Simulation summary

r2SCAN+rVV10 predicts that AgCl6RbY (space group C2) has an electron m* (∥ b) of 9.2 m_e and an electron effective mass along the a axis of 25 m_e.

DFT (r2SCAN) predicts that Cl15PtZr6 (space group Im-3m) has an average platinum spin moment with its induced spin polarisation included of 0.05 μ_B and an average zirconium spin moment with its induced spin polarisation included of 0.12 μ_B.

DFT (r2SCAN) gives Ca3Ge3Pd2 (space group Cmcm) a reflectance at 450 nm of 48 %, a reflectance at 550 nm of 42 %, a reflectance at 633 nm of 44 % and a reflectance at 650 nm of 43 %.

r2SCAN+rVV10 gives C12H16Cl4N2O6Pd (space group P-1) an elastic constant C45 of -1.5 GPa, an elastic constant C46 of 2.3 GPa and an elastic constant C56 of -8.1 GPa.